Calculated properties

According to DFT-PBEsol, ordered Ge0.125Si0.875C [P3m1, no. 156] has a calculated smallest direct gap of 3.234 eV.
According to DFT-PBEsol, ordered Al1.5Ga0.5O3 [R-3, no. 148] (+1% biaxial strain in the (0001) plane) has a mean electron effective mass of 0.37 m_e.
At the HSE06@PBE level, a sheet of WMo3O12 (remark: doubtful) shows an electron affinity of 6.74 eV.
At the PBE+D3(BJ) level, NaCl-type SrTe shows a volume of 36.1 Å³/atom.